Simulation summary

PBE predicts that the BO₂-terminated Ir/BaZrO₃ interface at −1% strain with Ge in the interfacial region of the oxide has a dead-layer EOT of 0.465 Å of SiO₂ and a work of separation of 2.43 J m-2.